Simulation summary

At the sX-LDA level, SrO3(100) surface (#41) (d_slab = 11.7 Å) shows an electron affinity of 1.10 eV.
According to rVV10, a neutral Se vacancy (site 2 of 5) in SnPt2SSe5 (P3m1) (36-atom cell) has a density of states within about 0.4 eV of the Fermi energy of 0.274 states/eV per atom.
At the DFT (PBEsol) level, Ag3Ge (#194) shows a volume per atom of 16.8 A^3/atom.
At the DFT (r2SCAN) level, MgSc3Ni2 (#123) shows a density of states within about 0.4 eV of the Fermi energy of 0.713 states/eV per atom.
At the DFT (r2SCAN) level, a Si atom occupying a P lattice site (8-fold site) in Sr3Cd2P4 (#12) (site fraction 1/16) shows a unit-cell edge length a of 16.15 Å, a lattice parameter b of 4.344 Å, a c of 6.948 Å, a mean dopant–nearest-neighbour distance of 2.262 Å and a volume change per atom of 0.610 %.
According to hybrid DFT (HSE06), Au3InSb2(100) surface (#139) (d_slab = 7.9 Å) has an electron work function of 4.66 eV.
At the hybrid DFT (HSE06) level, Sc3In2Al3N8 (#156) shows a calculated largest energy gap near the Fermi level of 2.473 eV and a calculated ε(lowest unoccupied) − ε(highest occupied) of 2.473 eV.
According to hybrid DFT (HSE06), a neutral Rb interstitial in CsRbTe3 (#9) (30-atom host supercell, chemical potentials taken from the elemental phases) (remark: doubtful: it includes the strain energy of another functional's geometry) has a formation energy of 0.53 eV.